Calculated properties

HCOOH(ads) → HCOO(ads) + H(ads) on Mo(110) at a N(CH3)2 precoverage of 4.5 nm⁻², 1.12 nm² surface supercell
functional: RPBE//rev-vdW-DF2
remark: the barrier may be too high, as the path starts above the reactants' lowest state; the layer rearranges into a higher form than its reference, and a lower one may exist
difference in gas-referenced transition-state energy between the covered and clean surfaces (covered − clean): 0.68 eV

adsorbed Ru(acac)2(CO)2 → adsorbed Ru(acac)(CO)2 + adsorbed acac on Ru(0001) pre-covered by O at 7.5 nm⁻², 1.59 nm² cell, acac: acetylacetonate
functional: rev-vdW-DF2
remark: this method missed its lab check on clean surfaces' barriers; only an estimate, as no saddle converged; the clean surface's value is doubtful
difference in gas-referenced transition-state energy between the covered and clean surfaces (covered − clean): 1.10 eV

surface reaction RhF6_ads → RhF5_ads + F_ads on Rh(111) with 9.9 × 10¹⁴ cm⁻² of preadsorbed H, 1.01 nm² surface supercell
functional: r²SCAN+rVV10//rev-vdW-DF2
remark: the same calculation in rev-vdW-DF2 missed its lab check on clean surfaces' barriers; the energy of spin polarization is rev-vdW-DF2's; the slab's lower magnetic state isn't used; it binds differently on the clean surface
difference in gas-referenced transition-state energy between the covered and clean surfaces (covered − clean): 0.76 eV